{"formula": "emplectite BiCuS2", "xc": "r2SCAN+rVV10", "average Bader volume per Bi atom [Å3]": 23.6, "average Bader volume per Cu atom [Å3]": 13.4, "average Bader volume per S atom [Å3]": 24.6}
{"formula": "Cs3Rb3CdI8", "sg": "R-3m", "xc": "r2SCAN+rVV10", "magnitude of the Rb quadrupole coupling constant [MHz]": 7.85, "highest pure quadrupole resonance frequency of rubidium [MHz]": 4.11, "electric field gradient Vzz at Cd [×10²¹ V/m²]": 0.21, "ηQ(Cd)": 0.00}
{"formula": "K3AuO", "sg": "Pm-3m", "case": "197Au Mössbauer spectrum", "xc": "r2SCAN+rVV10", "ΔEQ(Au) [mm/s]": 0.00}
{"formula": "orthorhombic Cr2CoC", "sg": "Pnma", "xc": "r²SCAN", "formation energy [eV per atom]": 0.1}
{"formula": "monoclinic BaRh2Si9", "sg": "C2/c", "xc": "r2SCAN shifted to the HSE06 gap", "theoretical excess of the optical onset over the energy gap [eV]": 0.36, "optical absorption edge at 10 μm⁻¹ (direct transitions only) [eV]": 1.26, "linear absorption coefficient (direct transitions, 589 nm) [per μm]": 61, "η_max of an ideal 0.5 μm thick solar cell (direct transitions only) [%]": 5.8}
{"formula": "monoclinic Pd8In2Sb", "sg": "C2/m", "xc": "r²SCAN", "formation energy [eV per atom]": -0.5}
{"formula": "orthorhombic Sr2PdSn", "sg": "Amm2", "xc": "r²SCAN", "electron occupation of the 4d subshell per palladium atom": 9.6, "EF-referenced center of mass of the occupied Pd 4d partial DOS [eV]": -2.79, "electron occupation of the 5s subshell per tin atom": 1.7, "EF-referenced center of mass of the occupied Sn 5s partial DOS [eV]": -7.25, "electron occupation of the 5p subshell per tin atom": 3.8, "EF-referenced center of mass of the occupied Sn 5p partial DOS [eV]": -1.79}
{"formula": "CsIO4", "sg": "Pnma", "xc": "r²SCAN", "energy separation ΔE to the next valence band [eV]": 0.00}
{"formula": "monoclinic C12H8N2O4Pd", "sg": "P2_1/c", "xc": "r2SCAN+rVV10 shifted to the HSE06 gap", "optical absorption edge at 1 μm⁻¹ (direct transitions only) [eV]": 3.55, "theoretical excess of the optical onset over the energy gap [eV]": 0.01, "optical absorption edge at 10 μm⁻¹ (direct transitions only) [eV]": 4.43, "linear absorption coefficient (direct transitions, 589 nm) [per μm]": 0.00, "η_max of an ideal 0.5 μm thick solar cell (direct transitions only) [%]": 1.0}
{"formula": "Sc3Au2In", "sg": "P4/mmm", "xc": "r²SCAN", "electronic DOS at the Fermi energy [per eV per atom]": 0.69}
{"formula": "orthorhombic Bi3GeS6", "sg": "Cmc2_1", "xc": "r2SCAN+rVV10", "incompressibility [GPa]": 53}
{"formula": "trigonal TlInUCl6", "sg": "P-31c", "xc": "r2SCAN+U", "average Bader volume per Tl atom [Å3]": 34.4, "average Bader volume per In atom [Å3]": 32.5, "average Bader volume per U atom [Å3]": 19.1, "average Bader volume per Cl atom [Å3]": 35.6}
{"formula": "monoclinic USn2F8", "sg": "C2/m", "xc": "r2SCAN+rVV10", "DOS effective mass md* of the conduction band [m_0]": 13, "conduction-band effective DOS at 300 K [per cm³]": 1.2e+21, "separation between the lowest conduction band and the next one of the same spin [eV]": 0.10, "energy of the opposite-spin conduction band minimum above the CBM [eV]": 0.95, "mh* [m_0]": 26, "hole DOS effective mass [m_0]": 13}
{"formula": "orthorhombic LaMn6Al6", "sg": "Imm2", "xc": "r²SCAN", "electron occupation of the 3p subshell per aluminum atom": 2.4, "EF-referenced center of mass of the occupied Al 3p partial DOS [eV]": -3.26}
{"formula": "orthorhombic TaNb12Pt3", "sg": "Pmmm", "xc": "r²SCAN", "interband ε2 at 0.5 eV": 126, "interband ε2 at 0.75 eV": 84, "interband ε2 at 1 eV": 65, "interband ε2 at 1.25 eV": 59, "interband ε2 at 1.5 eV": 45, "interband ε2 at 2 eV": 35}
{"formula": "PdNpI6", "sg": "C2/m", "xc": "r2SCAN+rVV10 shifted to the HSE06 gap", "static index of refraction (electronic only)": 2.52, "ion-clamped dielectric constant": 6.37, "refractive index n (λ = 589 nm)": 2.98, "double refraction at long wavelengths": 0.046, "birefringence (λ = 589 nm)": 0.228, "optical absorption edge at 1 μm⁻¹ (direct transitions only) [eV]": 1.75}